Calculated properties

bare Mo(110) surface, tetrakis(dimethylamido)hafnium adsorbed on a full inhibitor layer of acetylacetone (enol) (bound by Hacac → C5H7O2* + ½ H2; 3.3 per nm²), less one molecule per cell,, 1.54 nm² of surface per supercell by transition-state theory on rev-vdW-DF2//r²SCAN+rVV10 (remark: not checked against measurements; with estimated vibrations) → log10 of the molecular desorption rate constant in s⁻¹ at 150 °C 12.6
a regular Si-Si bond near the interface of Si4O5N2 on Si(001), 0.1 Å into the amorphous Si4O5N2 from interface 2, total charge +1, reaction: Si-H-Si → Si-Si + H on a nearby anion by HISS (remark: one path at one site in one model; an end point may not be fully relaxed; more than one step, with one saddle converged; the path dips below its start; not checked against measurements) → forward activation energy 1.24 eV
the reaction RhCl(PF3)* → RhCl* + PF3* on Rh(211) by harmonic transition-state theory on optB88-vdW//rev-vdW-DF2 (remark: the same calculation in rev-vdW-DF2 missed its lab check on barriers) → lg(k_fwd/s⁻¹) at 200 °C 8.5, lg(k_fwd/s⁻¹) at 300 °C 9.1, lg(k_fwd/s⁻¹) at 400 °C 9.6, 300 °C reverse rate constant per site at unit coverages, log10(k/s⁻¹) 7.8
rs-Al0.67Sc0.33N with 2.08 cation% Lu, stress-free, Al31Sc16LuN48 SQS supercell, one configuration by r²SCAN+rVV10 (remark: this method missed its lab check) → energy referenced to the wurtzite polymorph 102.5 meV per formula unit